Simulation summary

compound, system, theory, remark, result
"clean, 2×1-reconstructed (001) face of silicon", "band of the bend of CH bonded to three Si (2 modes per cell) at the reacting site after the step PH3(g) → PH2* + H* (at the two atoms of one dimer (bare Si and bare C)), 2.4 nm² cell", r²SCAN+rVV10, the product may have lower forms, ν̃_harm of the band's lowest-wavenumber component 956 cm⁻¹; harmonic frequency ω of the band's highest-frequency mode 971 cm⁻¹
bare β-Si3N4(0001), "band of the symmetric C-H stretch of CH3 bonded to C (3 modes per cell) at the reacting site after the step Hf(NEtMe)4 → Hf(NEtMe)3* + NEtMe*, 1.5 nm² cell", r²SCAN+rVV10, such values missed their lab check in r2SCAN+rVV10; the product may have lower forms, "ν̃_harm of the band's lowest-wavenumber component 3004 cm⁻¹; harmonic frequency ω of the band's highest-frequency mode 3022 cm⁻¹; harmonic infrared absorption frequency for surface-normal polarisation 3010 cm⁻¹; IR frequency in the harmonic approximation, with the E-field along the surface 3016 cm⁻¹"
a-SiO2 (4.1 OH/nm²), "band of the antisymmetric C-H stretch of CH3 bonded to N (4 modes per cell) at the reacting site after the step O-H* + O-Hf(NEtMe)3* → (O)2Hf(NEtMe)2* + HNEtMe (earlier: Hf(NEtMe)4 binds at O-H and loses NEtMe as HNEtMe), 1.5 nm² cell", r²SCAN+rVV10, "such values missed their lab check in r2SCAN+rVV10; one small patch, and a learned potential made the glass; the product may have lower forms", "ν̃_harm of the band's lowest-wavenumber component 2993 cm⁻¹; harmonic frequency ω of the band's highest-frequency mode 3048 cm⁻¹; harmonic infrared absorption frequency for surface-normal polarisation 3005 cm⁻¹; IR frequency in the harmonic approximation, with the E-field along the surface 3016 cm⁻¹"
otherwise H-saturated Ge(110) surface, "band of the bend of GeH bonded to three Ge (2 modes per cell) at the reacting site before the step PH3(g) → PH2* + H* (at two bonded surface atoms (bare Ge and bare Ge)), 1.4 nm² cell", r²SCAN+rVV10, -, ν̃_harm of the band's lowest-wavenumber component 566 cm⁻¹; harmonic frequency ω of the band's highest-frequency mode 580 cm⁻¹